Si substituting for Ge in MgGeP2 (Pna21) (1 in 8) was studied in MACE-MPA-0+D3(BJ) (machine-learned potential), where its substitution energy equals -0.5 eV.